Simulation summary

titanium aluminum indium nitride (Ti6AlIn2N3) [C2/m, no. 12]
functional: DFT (LDA)
remark: doubtful: it includes the strain energy of another functional's geometry
excess enthalpy over a mechanical mixture of R-3m Ti2InN and R-3m Ti2AlN: 2.423 meV/atom